Calculated properties

TASK predicts that C₈H₁₂O₄ (P1̄) (remark: doubtful) has a hole eff. mass (directional harmonic avg.) of 2.608 m0. DFT (r2SCAN) predicts that NbCuO₃ (P2₁/c) (ε_biax = +1% in the (001) plane) has a median optical transition energy of 3.264 eV, a strain energy per atom of 1.509 meV/atom and a mean biaxial stress (tension positive) of 2.158 GPa.